DFT results

Compound  Case  Method  Remark  Segregation energy from its most stable site in bulk Ir (negative if bound) (mean per solute atom) [eV]
O segregants at the asymmetric 52.2° Σ75 (3 -4 0)/(2 -11 10) grain boundary in fcc Ir  lowest arrangement found, 3.61 solute atoms per nm²  PBEsol  not checked against measurements; the solute changed the boundary's structure  -2.50